DFT results

PtZrTiS6 (P3m1), at 2 GPa
functional: HSE06+D3(BJ)
calculated bandgap energy: 0.6 eV

BaLuCuAlO5 (P4mm), on the lattice of BaLuCuFeO5
functional: LDA
density of states within about 0.2 eV of the Fermi energy: 0.092 states/eV per atom

K2TeO2F4 (I4/m), on the lattice of Rb2TeO2F4
functional: r2SCAN
stiffness matrix element C33: 28.92 GPa
stiffness matrix element C44: 7.61 GPa
Poisson's ratio (Voigt–Reuss–Hill average): 0.180
polycrystalline longitudinal sound velocity: 2.409 km/s
polycrystalline transverse sound velocity: 1.504 km/s
Debye temperature from elastic constants: 185.2 K

laitakarite (Bi4Se3), -1.2% uniaxial strain along [0001]
functional: r²SCAN+D3(BJ)
mean transverse strain ε_trans: 0.293 %

PdNbSi (Pnma), -2.4% biaxial strain in the (010) plane
functional: r2SCAN
calculated bandgap energy: 0.0 eV

CuPt8 (I4/mmm), on the lattice of Rh8Cu
functional: MS-B86bl
density of states within about 0.2 eV of the Fermi energy: 1.042 states/eV per atom

Sn2InCu4Sb (Pmm2)
functional: r2SCAN
E_form: 0.1 eV per atom

Cu2NiMoO6 (R3)
functional: PBEsol
magnetic moment per atom: 0.3 μB/atom

MnGeSe4 (P2/m), spins ferromagnetic
functional: r²SCAN+rVV10
remark: doubtful: it includes the strain energy of another functional's geometry
E_form: -0.4 eV per atom

Fe2CrCSn (P4/mmm), +2% biaxial strain in the (001) plane
functional: r2SCAN
calculated bandgap energy: 0.0 eV

Zn5Cd3S4Se4 (P3m1)
functional: PET-OMAD-S (machine-learned potential)
remark: without LO-TO splitting
highest-frequency Γ mode without LO–TO splitting: 323 cm-1

HfZrOsCo (F-43m)
functional: r²SCAN+rVV10
magnetic moment per atom: 0.3 μB/atom

ordered In0.25Al0.75N (Pm)
functional: GW (G0W0@PBE)
calculated bandgap energy: 3.5 eV

Cd3STe2 (P3m1)
functional: HSE06
calculated bandgap energy: 1.0 eV

LaSiNbO6 (P-31c)
functional: DD-PBE0
calculated Eg^dir: 5.495 eV

TlSr3 (P4/mmm)
functional: HSE12s
avg. Fermi velocity vF: 4.157 10⁵ m/s